{"compound": "Ti3WRu2", "space_group": "P4/mmm", "method": "PBEsol", "elastic constant C33 [GPa]": 374.3, "elastic constant C44 [GPa]": 95.22, "Poisson's ratio (Hill average)": 0.305, "longitudinal speed of sound in a polycrystal [km/s]": 5.978, "transverse speed of sound in a polycrystal [km/s]": 3.166, "elastic Debye temperature [K]": 431.1}
{"compound": "Al2S2Se", "space_group": "I41md", "method": "r2SCAN", "elastic constant C33 [GPa]": 56.23, "elastic constant C44 [GPa]": 24.45, "Poisson's ratio (Hill average)": 0.219, "longitudinal speed of sound in a polycrystal [km/s]": 4.868, "transverse speed of sound in a polycrystal [km/s]": 2.921, "elastic Debye temperature [K]": 331.4}
{"compound": "TaAu5", "space_group": "P4/mmm", "method": "PBEsol", "elastic constant C33 [GPa]": 217.6, "elastic constant C44 [GPa]": 55.22, "Poisson's ratio (Hill average)": 0.398, "longitudinal speed of sound in a polycrystal [km/s]": 3.544, "transverse speed of sound in a polycrystal [km/s]": 1.462, "elastic Debye temperature [K]": 191.5}
{"compound": "Al₂GeTe", "space_group": "I-42d, tetragonal", "method": "PBEsol", "elastic constant C33 [GPa]": 82.68, "elastic constant C44 [GPa]": 36.37, "Poisson's ratio (Hill average)": 0.274, "longitudinal speed of sound in a polycrystal [km/s]": 4.815, "transverse speed of sound in a polycrystal [km/s]": 2.687, "elastic Debye temperature [K]": 298.4}
{"compound": "Ti₃Cu₂Ga intermetallic", "space_group": "P4/mmm, tetragonal", "method": "PBEsol", "elastic constant C33 [GPa]": 194.6, "elastic constant C44 [GPa]": 96.74, "Poisson's ratio (Hill average)": 0.330, "longitudinal speed of sound in a polycrystal [km/s]": 5.605, "transverse speed of sound in a polycrystal [km/s]": 2.821, "elastic Debye temperature [K]": 388.8}
{"compound": "NaLiPbGeCl₆", "space_group": "R3, rhombohedral", "method": "PBEsol", "elastic constant C33 [GPa]": 20.56, "elastic constant C44 [GPa]": 8.39, "highest zone-centre vibration of the computed cell [cm⁻¹]": 257.6, "energy of mixing from Li2PbGeCl6 and Na2PbGeCl6 in the R3 structure [meV/atom]": 6.566, "Poisson's ratio (Hill average)": 0.325, "longitudinal speed of sound in a polycrystal [km/s]": 2.706}
{"compound": "MnAlSi (manganese aluminum silicide)", "space_group": "I4mm, tetragonal", "method": "optPBE-vdW", "elastic constant C33 [GPa]": 264.7, "elastic constant C44 [GPa]": 173.7, "Poisson's ratio (Hill average)": 0.186, "longitudinal speed of sound in a polycrystal [km/s]": 8.242, "transverse speed of sound in a polycrystal [km/s]": 5.116, "elastic Debye temperature [K]": 727.0}
{"compound": "Ti₃Ta₃GeSi₂", "space_group": "P-62m, hexagonal", "method": "PBEsol", "elastic constant C33 [GPa]": 258.3, "elastic constant C44 [GPa]": 115.7, "highest zone-centre vibration of the computed cell [cm⁻¹]": 426.2, "Poisson's ratio (Hill average)": 0.287, "longitudinal speed of sound in a polycrystal [km/s]": 5.684, "transverse speed of sound in a polycrystal [km/s]": 3.106}
{"compound": "VPt12Pd3", "space_group": "P4/mmm", "method": "PBEsol", "elastic constant C33 [GPa]": 361.6, "elastic constant C44 [GPa]": 101.6, "Poisson's ratio (Hill average)": 0.357}
{"compound": "TaPd₃ intermetallic", "space_group": "P6₃/mmc, hexagonal", "method": "r2SCAN", "elastic constant C33 [GPa]": 377.9, "elastic constant C44 [GPa]": 64.40, "Poisson's ratio (Hill average)": 0.321, "longitudinal speed of sound in a polycrystal [km/s]": 5.061, "transverse speed of sound in a polycrystal [km/s]": 2.599, "elastic Debye temperature [K]": 349.7}
{"compound": "NbWMn₄ intermetallic", "space_group": "P-3m1, trigonal", "method": "PBEsol", "elastic constant C33 [GPa]": 460.9, "elastic constant C44 [GPa]": 94.03, "Poisson's ratio (Hill average)": 0.346, "longitudinal speed of sound in a polycrystal [km/s]": 6.219, "transverse speed of sound in a polycrystal [km/s]": 3.020, "elastic Debye temperature [K]": 437.1}
{"compound": "ZrRu₂Ge₂ (zirconium ruthenium germanide)", "space_group": "I4/mmm, tetragonal", "method": "HISS", "elastic constant C33 [GPa]": 327.2, "elastic constant C44 [GPa]": 62.28, "Poisson's ratio (Hill average)": 0.327, "longitudinal speed of sound in a polycrystal [km/s]": 5.831, "transverse speed of sound in a polycrystal [km/s]": 2.955, "elastic Debye temperature [K]": 389.5}
{"compound": "PdNiAu6", "space_group": "I4/mmm", "method": "r2SCAN", "elastic constant C33 [GPa]": 175.4, "elastic constant C44 [GPa]": 48.91, "Poisson's ratio (Hill average)": 0.433, "longitudinal speed of sound in a polycrystal [km/s]": 3.351, "transverse speed of sound in a polycrystal [km/s]": 1.155, "elastic Debye temperature [K]": 154.1}
{"compound": "Hf₃Ru₂Ga intermetallic", "space_group": "P4/mmm, tetragonal", "method": "r2SCAN", "elastic constant C33 [GPa]": 197.1, "elastic constant C44 [GPa]": 74.08, "Poisson's ratio (Hill average)": 0.342, "longitudinal speed of sound in a polycrystal [km/s]": 4.399, "transverse speed of sound in a polycrystal [km/s]": 2.158, "elastic Debye temperature [K]": 279.0}
{"compound": "Sc₃Ru₂Al intermetallic", "space_group": "P4/mmm, tetragonal", "method": "PBEsol", "elastic constant C33 [GPa]": 157.2, "elastic constant C44 [GPa]": 60.67, "Poisson's ratio (Hill average)": 0.285, "longitudinal speed of sound in a polycrystal [km/s]": 5.809, "transverse speed of sound in a polycrystal [km/s]": 3.188, "elastic Debye temperature [K]": 411.7}
{"compound": "TaCo₂NiSi₅ (tantalum cobalt nickel silicide)", "space_group": "P3m1, trigonal", "method": "PBEsol", "elastic constant C33 [GPa]": 306.4, "elastic constant C44 [GPa]": 59.70, "Poisson's ratio (Hill average)": 0.325, "longitudinal speed of sound in a polycrystal [km/s]": 6.506, "transverse speed of sound in a polycrystal [km/s]": 3.311, "elastic Debye temperature [K]": 465.4}
{"compound": "FrLiZnSe₂ (francium lithium zinc selenide)", "space_group": "I-4m2, tetragonal", "method": "PBEsol", "elastic constant C33 [GPa]": 42.85, "elastic constant C44 [GPa]": 19.03, "Poisson's ratio (Hill average)": 0.228, "longitudinal speed of sound in a polycrystal [km/s]": 3.068, "transverse speed of sound in a polycrystal [km/s]": 1.821, "elastic Debye temperature [K]": 203.6}
{"compound": "TiNi3Si8", "space_group": "R-3m", "method": "PBEsol", "elastic constant C33 [GPa]": 243.8, "elastic constant C44 [GPa]": 65.67, "Poisson's ratio (Hill average)": 0.328}
{"compound": "Pd₅AgZn₄ intermetallic", "space_group": "P4/mmm, tetragonal", "method": "PBEsol", "elastic constant C33 [GPa]": 188.0, "elastic constant C44 [GPa]": 88.25, "Poisson's ratio (Hill average)": 0.345, "longitudinal speed of sound in a polycrystal [km/s]": 4.748, "transverse speed of sound in a polycrystal [km/s]": 2.311, "elastic Debye temperature [K]": 320.2}
{"compound": "Ta2Pd", "space_group": "P4/nmm", "method": "rVV10", "elastic constant C33 [GPa]": 250.3, "elastic constant C44 [GPa]": 90.91, "Poisson's ratio (Hill average)": 0.341, "longitudinal speed of sound in a polycrystal [km/s]": 4.408, "transverse speed of sound in a polycrystal [km/s]": 2.165, "elastic Debye temperature [K]": 278.7}
{"compound": "LaAu4Ag2", "space_group": "I4/mmm", "method": "HSE06", "elastic constant C33 [GPa]": 168.1, "elastic constant C44 [GPa]": 18.86, "Poisson's ratio (Hill average)": 0.382}
{"compound": "CaHfNi2", "space_group": "P4/mmm", "method": "PBEsol", "elastic constant C33 [GPa]": 149.0, "elastic constant C44 [GPa]": 30.87, "Poisson's ratio (Hill average)": 0.294}
{"compound": "ScPt₂Zn intermetallic", "space_group": "P6₃/mmc, hexagonal", "method": "PBEsol", "elastic constant C33 [GPa]": 241.4, "elastic constant C44 [GPa]": 38.27, "Poisson's ratio (Hill average)": 0.366, "longitudinal speed of sound in a polycrystal [km/s]": 4.248, "transverse speed of sound in a polycrystal [km/s]": 1.953, "elastic Debye temperature [K]": 256.6}
{"compound": "HfRu6Zn", "space_group": "P-6m2", "method": "r2SCAN", "elastic constant C33 [GPa]": 422.1, "elastic constant C44 [GPa]": 68.67, "Poisson's ratio (Hill average)": 0.365, "longitudinal speed of sound in a polycrystal [km/s]": 5.294, "transverse speed of sound in a polycrystal [km/s]": 2.441, "elastic Debye temperature [K]": 336.6}
{"compound": "LaTiNi₂Ge₂ (lanthanum titanium nickel germanide)", "space_group": "P-3m1, trigonal", "method": "PBEsol", "elastic constant C33 [GPa]": 176.7, "elastic constant C44 [GPa]": 61.66, "Poisson's ratio (Hill average)": 0.280, "longitudinal speed of sound in a polycrystal [km/s]": 5.372, "transverse speed of sound in a polycrystal [km/s]": 2.972, "elastic Debye temperature [K]": 384.2}
{"compound": "Ti₂NbCN₂", "space_group": "I4mm, tetragonal", "method": "PBEsol", "elastic constant C33 [GPa]": 610.2, "elastic constant C44 [GPa]": 162.2, "Poisson's ratio (Hill average)": 0.226, "longitudinal speed of sound in a polycrystal [km/s]": 9.409, "transverse speed of sound in a polycrystal [km/s]": 5.599, "elastic Debye temperature [K]": 858.5}
{"compound": "Ca3Cu7Mg2", "space_group": "R-3m", "method": "PBEsol", "elastic constant C33 [GPa]": 119.8, "elastic constant C44 [GPa]": 23.78, "highest zone-centre vibration of the computed cell [cm⁻¹]": 281.8, "Poisson's ratio (Hill average)": 0.341, "longitudinal speed of sound in a polycrystal [km/s]": 4.472, "transverse speed of sound in a polycrystal [km/s]": 2.195}
{"compound": "Ti₄MoIr₅ intermetallic", "space_group": "P4/mmm, tetragonal", "method": "PBEsol", "elastic constant C33 [GPa]": 388.2, "elastic constant C44 [GPa]": 95.03, "Poisson's ratio (Hill average)": 0.340, "longitudinal speed of sound in a polycrystal [km/s]": 5.248, "transverse speed of sound in a polycrystal [km/s]": 2.586, "elastic Debye temperature [K]": 353.8}
{"compound": "VTa₃NbC₅ (vanadium tantalum niobium carbide)", "space_group": "R3m, rhombohedral", "method": "PBEsol", "elastic constant C33 [GPa]": 564.9, "elastic constant C44 [GPa]": 262.2, "Poisson's ratio (Hill average)": 0.225}
{"compound": "Ta2RuCoSi2", "space_group": "R-3m", "method": "PBEsol", "elastic constant C33 [GPa]": 281.4, "elastic constant C44 [GPa]": 99.45, "Poisson's ratio (Hill average)": 0.405}
{"compound": "ZrNi₃Zn₂ intermetallic", "space_group": "P-3m1, trigonal", "method": "PBEsol", "elastic constant C33 [GPa]": 222.3, "elastic constant C44 [GPa]": 24.55, "Poisson's ratio (Hill average)": 0.430, "longitudinal speed of sound in a polycrystal [km/s]": 4.777, "transverse speed of sound in a polycrystal [km/s]": 1.679, "elastic Debye temperature [K]": 241.9}
{"compound": "BaMg₂AgZn intermetallic", "space_group": "I4mm, tetragonal", "method": "PBEsol", "elastic constant C33 [GPa]": 51.03, "elastic constant C44 [GPa]": 19.34, "Poisson's ratio (Hill average)": 0.387}